Simulation summary

## HfZr3Se12 [Cm]
HSE06+D3 results
average volume per atom: 24.1 Å3/atom

## Al₁₂Co₂IrPt [Pm, no. 6]
DFT (PBEsol) results
average volume per atom: 14.9 Å3/atom

## Be2Hf [P6/mmm]
r2SCAN meta-GGA results
average volume per atom: 13.1 Å3/atom

## AgAu₂Mn [I4̄m2, no. 119]
DFT (PBEsol) results
average volume per atom: 16.2 Å3/atom

## Hg₃Mg₆S₂Se₄Te₃ [Cm, no. 8]
r2SCAN meta-GGA results
average volume per atom: 28.4 Å3/atom

## Sr4In2Au6Sn7Ge [I-42m]
HSE06 hybrid DFT results
average volume per atom: 25.4 Å3/atom

## RhGa4Al [I4/mcm]
OFR2 results
average volume per atom: 16.1 Å3/atom

## Sc2TaNbGe2 [P-4m2]
DFT (PBEsol) results
average volume per atom: 18.5 Å3/atom

## Al₁₀AuCuNi₄ [C2, no. 5]
EAM (force field) results
average volume per atom: 15.2 Å3/atom

## CoFe₃Ni₆Pt₂ [Pm, no. 6]
EAM (force field) results
average volume per atom: 11.4 Å3/atom

## Ag₃InSe₄Ti [P4̄3m, no. 215]
MACE-MPA-0 (machine-learned potential) results
average volume per atom: 29.4 Å3/atom

## CdHgSTe₃Zn₂ [Amm2, no. 38]
HSE06 hybrid DFT results
average volume per atom: 29.5 Å3/atom

## CrF₆Tl₂ [P3̄m1, no. 164]
CHGNet 0.3.0 (machine-learned potential) results
average volume per atom: 16.5 Å3/atom

## F₃In₂ [C2/m, no. 12]
PET-OMAD-S (machine-learned potential) results
average volume per atom: 17.9 Å3/atom

## GePd₃Si₂TiZr₂ [Imm2, no. 44]
SevenNet-l3i5 (machine-learned potential) results
average volume per atom: 18.6 Å3/atom

## AgAl₄Ni₃ [P4/mmm, no. 123]
DFT (PBEsol) results
average volume per atom: 12.8 Å3/atom

## Ag₂SnZr [Fm3̄m, no. 225]
r2SCAN meta-GGA results
average volume per atom: 19.7 Å3/atom

## BaSb2P [C2/m]
r2SCAN meta-GGA results
average volume per atom: 32.7 Å3/atom

## Li₂MgS₂Se₂Zr [P2/m, no. 10]
DFT (PBEsol) results
average volume per atom: 18.7 Å3/atom

## CuGeP₂ [I4̄2d, no. 122]
PET-OMAD-S (machine-learned potential) results
average volume per atom: 18.3 Å3/atom

## BaMoWO6 [P312]
r2SCAN meta-GGA results
average volume per atom: 15.5 Å3/atom

## V6Hg2N [P4/mmm]
SevenNet-0 (machine-learned potential) results
average volume per atom: 14.0 Å3/atom

## Ag₃AlSn₄Sr₂ [P4̄m2, no. 115]
PET-OMat-S (machine-learned potential) results
average volume per atom: 26.0 Å3/atom

## Mo₃Ta₄ [P6/mmm, no. 191]
r2SCAN meta-GGA results
average volume per atom: 17.4 Å3/atom